Computed values

We ran PBE+D3(BJ) on Ag (under biaxial strain of -3% in the (001) plane) and found that its basal-plane resistivity scaling figure of merit (ρ<sub>0λ</sub>) is 8.367 10⁻¹⁶ Ω m², its (ρλ)_c is 8.255 10⁻¹⁶ Ω m² and its direction-averaged in-plane stress σ<sub>ip</sub> (positive for tension) is -3.566 GPa.
When Cu ((001)-plane biaxial strain: -2.4%, cell clamped out of plane) is calculated with rVV10, the basal-plane resistivity scaling figure of merit (ρ<sub>0λ</sub>) is 6.653 10⁻¹⁶ Ω m², the (ρλ)_c is 6.562 10⁻¹⁶ Ω m², the E(ε) − E(0) is 14.00 meV per atom and the direction-averaged in-plane stress σ<sub>ip</sub> (positive for tension) is -7.861 GPa.
We ran r²SCAN on WVZrC<sub>2</sub> (R3m, No. 160) and found that its basal-plane resistivity scaling figure of merit (ρ<sub>0λ</sub>) is 15.75 10⁻¹⁶ Ω m², its (ρλ)_c is 16.02 10⁻¹⁶ Ω m², its Hill-averaged Poisson ratio is 0.251, its polycrystalline P-wave velocity is 6.728 km s⁻¹, its transverse sound velocity v<sub>t</sub> of the polycrystalline aggregate is 3.880 km s⁻¹ and its Debye characteristic temperature from elastic data is 556.6 K.
We ran GGA-PBEsol on hcp Cd (+1.6% [0001] uniaxial strain, lateral dimensions fixed) and found that its basal-plane resistivity scaling figure of merit (ρ<sub>0λ</sub>) is 12.18 10⁻¹⁶ Ω m² and its (ρλ)_c is 11.93 10⁻¹⁶ Ω m².
When Al<sub>3</sub>Hf (I4/mmm, No. 139) (fixed TiAl<sub>3</sub> cell) is calculated with GGA-PBEsol, the basal-plane resistivity scaling figure of merit (ρ<sub>0λ</sub>) is 14.30 10⁻¹⁶ Ω m² and the (ρλ)_c is 14.71 10⁻¹⁶ Ω m².
We ran r²SCAN on beta-brass (ZnCu) (Pm-3m, No. 221) (under biaxial strain of -1% in the (111) plane) and found that its basal-plane resistivity scaling figure of merit (ρ<sub>0λ</sub>) is 7.068 10⁻¹⁶ Ω m², its (ρλ)_c is 7.125 10⁻¹⁶ Ω m², its E(ε) − E(0) is 2.355 meV per atom and its direction-averaged in-plane stress σ<sub>ip</sub> (positive for tension) is -3.152 GPa.
When WSiC<sub>2</sub> (P-4m2, No. 115) is calculated with r²SCAN, the basal-plane resistivity scaling figure of merit (ρ<sub>0λ</sub>) is 7.179 10⁻¹⁶ Ω m² and the (ρλ)_c is 8.526 10⁻¹⁶ Ω m².
When CaCuO2 (P4/mmm) (at 10 GPa) is calculated with r²SCAN, the basal-plane resistivity scaling figure of merit (ρ<sub>0λ</sub>) is 11.76 10⁻¹⁶ Ω m² and the (ρλ)_c is 670.0 10⁻¹⁶ Ω m².
When Ir (under biaxial strain of +3% in the (001) plane) is calculated with WC, the basal-plane resistivity scaling figure of merit (ρ<sub>0λ</sub>) is 3.597 10⁻¹⁶ Ω m² and the (ρλ)_c is 4.094 10⁻¹⁶ Ω m².
We ran GGA-PBE on hcp Hf and found that its basal-plane resistivity scaling figure of merit (ρ<sub>0λ</sub>) is 15.08 10⁻¹⁶ Ω m² and its (ρλ)_c is 11.33 10⁻¹⁶ Ω m².
We ran GGA-PBEsol on VNbN<sub>2</sub> (P-6m2, No. 187) and found that its basal-plane resistivity scaling figure of merit (ρ<sub>0λ</sub>) is 19.96 10⁻¹⁶ Ω m² and its (ρλ)_c is 15.64 10⁻¹⁶ Ω m².
When rock-salt ZrC ((001)-plane biaxial strain: +2.25%, cell clamped out of plane) is calculated with BLYP, the basal-plane resistivity scaling figure of merit (ρ<sub>0λ</sub>) is 33.72 10⁻¹⁶ Ω m², the (ρλ)_c is 36.22 10⁻¹⁶ Ω m², the E(ε) − E(0) is 20.10 meV per atom and the direction-averaged in-plane stress σ<sub>ip</sub> (positive for tension) is 10.07 GPa.